DFT results

Formula  Symmetry  System  experimental value  Method  Remark  Result
SrP2  P21/c  germanium on the phosphorus site, at (0.43, 0.6, 0.28) on a 4e lattice site  -  r²SCAN with HSE06 band edges  -  zero-phonon line (ZPL) for hole capture at q = -1 0.75 eV; reorganization energy for hole capture by the q = -1 defect 0.23 eV; ⟨ħω⟩ (h⁺ capture, initial q = -1) 21 meV; lower bound on the electron–phonon coupling strength (Huang–Rhys S) for hole capture at defect charge -1 11.0; ΔE_b (classical, nonradiative hole capture, q = -1) 0.30 eV; emission peak energy for radiative hole capture in charge state -1 0.52 eV
kesterite-type ZnAg2GeS4  -  vacant silver site, 2c position, (x, y, z) = (0, 0.5, 0.25), growth chemical potentials minimizing the defect's E_form  -  r²SCAN with HSE06 band edges  -  defect formation enthalpy with the Fermi energy at midgap 0.15 eV
(YxIn1−x)2O3 (x = 0.25)  Ia-3  random substitutional alloy  -  r²SCAN  -  ΔH_f -2.3 eV atom⁻¹
MoCa2O4  Pbca  (001) facet, outermost layer O, subsurface Ca, from the bulk band edges  -  HSE06  -  VBM depth below vacuum 2.9 eV
Bi2MnZr4  I4/mcm  Bi–Zr antisite pair, charge: 0  -  r²SCAN  -  close anti-site pair energy 2.70 eV
Sr2BN2Cl  Pnma  (201) surface, ending in Cl over Sr, from the bulk band edges  -  HSE06  -  E_vac − E_CBM 0.3 eV
Mg3P2  Ia-3  Mg vacancy, in the growth that favours it most  -  r²SCAN with HSE06 band edges  further charges may be stable  defect formation enthalpy with the Fermi energy at midgap 2.46 eV
RhCo2YSi2  Imma  (010) facet, outermost layer Si, subsurface 2 Co  -  r²SCAN  -  vacuum work function 4.8 eV
Cu2RhHf  I4/mmm  (001) facet, outermost layer 2 Cu, subsurface HfRh  -  r²SCAN  -  vacuum work function 4.2 eV
BaPd2SnBi  P21/m  (001) surface, ending in Pd over 2 Bi  -  r²SCAN+rVV10  -  vacuum work function 4.5 eV
Al5Bi3O12  Ia-3d  fluorine on the oxygen site, in the growth limit that most favours this defect  -  r²SCAN with HSE06 band edges  further charges may be stable  formation energy at the VBM for charge state +1 -1.27 eV
Al4Y2Sr6O15  C2  zirconium on the yttrium site, in the growth limit that most favours this defect  -  r²SCAN with HSE06 band edges  further charges may be stable  defect formation enthalpy with the Fermi energy at midgap -0.95 eV
Co2Fe0.25Ti0.75Ga  Fm-3m  random substitutional alloy  -  r²SCAN  -  average Co–Fe bond length 2.47 Å; average Co–Ti bond length 2.51 Å
Al4GaSb5  Imm2  oxygen on the antimony site, 4d site at (0, 0.1, 0.75)  -  r²SCAN+rVV10 with HSE06 band edges  further charges may be stable  ε(+1/−1) − E_v 0.49 eV; E_c − ε(+1/−1) 1.11 eV
Sc2CaO4  Fd-3m  vacant scandium site  -  HSE06  -  ε(+1/0) − E_v 1.36 eV; E_c − ε(+1/0) 4.21 eV; ε(0/−1) − E_v 1.49 eV; E_c − ε(0/−1) 4.08 eV; ε(−1/−2) − E_v 1.50 eV; E_c − ε(−1/−2) 4.07 eV
GaCd2AgS4  I-42m  nickel on the gallium site  -  r²SCAN with HSE06 band edges  further charges may be stable  ε(0/−1) − E_v 1.13 eV; E_c − ε(0/−1) 0.97 eV
Cr4La3SrO12  Cm  (11-1) facet, outermost layer 2 O, subsurface 2 Cr, 2 O and SrLa  -  r²SCAN  -  vacuum work function 5.7 eV
BxIr1−xAs (x = 0.933)  F-43m  random substitutional alloy  -  HSE06  -  calculated band-gap energy 0.5 eV
Bi4Y5Se  I4/m  (100) facet, outermost layer YBi, subsurface Bi  -  r²SCAN+rVV10  -  vacuum work function 3.8 eV
Ba2SrSeO6  Fm-3m  F on O's site  -  r²SCAN with HSE06 band edges  -  emission linewidth at room temperature for hole capture by the 0 charge state 0.80 eV
CuYTe2  P3m1  yttrium-on-copper antisite, in the growth limit that most favours this defect  -  r²SCAN+rVV10 with HSE06 band edges  further charges may be stable  defect formation enthalpy with the Fermi energy at midgap 2.00 eV
Ag2ZnP2O7  P42/mnm  (001) surface, ending in half a plane of Ag over 7 O, from the bulk band edges  -  HSE06  -  VBM depth below vacuum 6.3 eV
In2O3  -  migration of the zinc interstitial, bixbyite, 2+ charge state  -  RPA+ on HSE06's orbitals  this method missed its lab check  energy barrier for migration in three dimensions 0.52 eV
SnO  Pmn21  sulfur on the oxygen site, in the growth limit that most favours this defect  -  r²SCAN+rVV10 with HSE06 band edges  -  formation energy at the VBM for charge state +2 1.32 eV; formation energy at the VBM for charge state +1 0.79 eV; formation energy at the VBM for charge state 0 0.51 eV
Li2Mg2S3O12  Pbcn  magnesium self-interstitial, in the growth limit that most favours this defect  -  r²SCAN with HSE06 band edges  further charges may be stable  defect formation enthalpy with the Fermi energy at midgap 3.40 eV
C17H17NO4Zn  C2  sulfur on the oxygen site, Wyckoff position 4c at (0.21, 0.33, 0.33), chemical potentials set by the host's decomposition phases  -  r²SCAN+rVV10 with HSE06 band edges  -  defect formation enthalpy with the Fermi energy at midgap 1.38 eV
hexagonal CdTe  -  antimony on the tellurium site  CdTe (F-43m): defect level above the valence band = 0.29 eV (single crystal, for Sb, acceptor, Te site, Hall effect and PL), defect level above the valence band = 103 meV (single crystal, for Sb, acceptor, Te site, (0/-), temperature-dependent Hall)  HSE06  further charges may be stable  ε(0/−1) − E_v 0.39 eV; E_c − ε(0/−1) 1.22 eV
MgCu2SiTe3S  Cm  fluorine on the sulfur site  -  HSE06  -  ε(+1/−1) − E_v 0.90 eV; E_c − ε(+1/−1) 0.82 eV
Ba2Sb2O7  Imma  (110) facet, outermost layer a half-occupied layer of O, subsurface O and 2 O, from the bulk band edges  -  HSE06  -  VBM depth below vacuum 6.9 eV
Ag3Sb  Pmmn  (001) surface, ending in AgSb over 2 Ag  -  r²SCAN  -  surface energy σ 0.5 J/m2
ScY7O12  C2/c  (110) facet, outermost layer Y, subsurface Y2O3, from the bulk band edges  -  r²SCAN  -  E_vac − E_CBM 0.4 eV
CoFe3  P4/mmm  (110) facet, outermost layer a half-occupied layer of FeCo, subsurface 2 Fe  -  r²SCAN  -  surface relaxation Δz of the outer Fe atoms (relative to the slab center, outward positive) -0.02 Å; surface relaxation Δz of the outer Co atoms (relative to the slab center, outward positive) -0.10 Å